DFT results

We ran DD-RSH-CAM on AgI6LaNa2 in R3 and found that its calculated smallest direct gap is 4.783 eV.
When BaO3P in R3m is calculated with HSE06 hybrid DFT, the calculated smallest direct gap is 2.319 eV.
We ran SCAN on ScAlN2 in P-3m1 and found that its calculated smallest direct gap is 1.742 eV.
When AuLaPbSeTe2 in Cmcm is calculated with HSE06 hybrid DFT, the calculated smallest direct gap is 1.413 eV.
We ran DFT (PBEsol) on cubic cesium zirconium iodide and found that its calculated smallest direct gap is 1.687 eV.
When 2H-aluminum nitride (uniaxial [0001] strain of -1%) is calculated with HSE06 hybrid DFT, the calculated smallest direct gap is 5.621 eV. As measured, unstrained AlN (wurtzite, P63mc) has a band gap of 6.2 eV (298 K).
We ran evGW0@r2SCAN on GeSi2 in P-3m1 ((0001)-plane biaxial strain: -1.5%) and found that its calculated smallest direct gap is 2.225 eV.
When SnGe4Si in Imm2 (at 3 GPa) is calculated with HSE12s, the calculated smallest direct gap is 0.689 eV.
When low-pressure magnesium boron nitride ((10-10) plane strained biaxially by +1.6%, remaining dimensions unchanged) is calculated with HSEsol, the calculated smallest direct gap is 2.429 eV.
We ran GLLB-SC on calcium peroxide (CaO2) in Cmcm ((001)-plane biaxial strain: +1.5%) and found that its calculated smallest direct gap is 5.592 eV.
When PtNiO4 in C2/m is calculated with rVV10, the calculated smallest direct gap is 0.291 eV.
We ran TASK on Al3GaP4 in P3m1 (with the lattice vectors of GaAl3As4) and found that its calculated smallest direct gap is 2.540 eV.
When Cd2BeS2Te in I-4m2 is calculated with DFT (PBEsol), the calculated smallest direct gap is 0.809 eV.
We ran r2SCAN0 on Cd2Hg2Se5Zn in R3m and found that its calculated smallest direct gap is 1.453 eV.
We ran HISS on Cd2SSe3Sn2 in Pmm2 (with the lattice vectors of Pb2Sn2SSe3) and found that its calculated smallest direct gap is 1.195 eV.
We ran vdW-DF3-opt2 on Rb4H4TeS3 in P1 (on the lattice of K4H4TeS3) and found that its calculated smallest direct gap is 1.157 eV.
We ran HSE06 hybrid DFT on Cl3Li7O2 in I4/mmm (at a pressure of 6 GPa) and found that its calculated smallest direct gap is 6.918 eV.
We ran HSEsol on I5Li2Rb3 in Immm and found that its calculated smallest direct gap is 4.351 eV.
We ran PBE0 on CF5NS2 in P-1 (at 3 GPa) and found that its calculated smallest direct gap is 5.135 eV.
We ran rVV10 on Hf2PtS6 in P-3m1 (uniaxial [11-20] strain of -1%) and found that its calculated smallest direct gap is 1.341 eV.
We ran WC on Cu2GeMgSeTe3 in Cm (remark: doubtful: the gap is so narrow that the bands may be crossed or inverted) and found that its calculated smallest direct gap is 0.089 eV.
We ran r2SCAN meta-GGA on BCu2GaTe4 in I-4 (uniaxially strained by +1% along [100], zero transverse strain) and found that its calculated smallest direct gap is 1.164 eV.
We ran DD-r2SCANH on F6GaY in Fm-3m ((001) plane strained biaxially by +2%, remaining dimensions unchanged) and found that its calculated smallest direct gap is 12.82 eV.
We ran M06 on Al3CuGaInO8 in R3m ((0001)-plane biaxial strain: -1%) and found that its calculated smallest direct gap is 2.296 eV.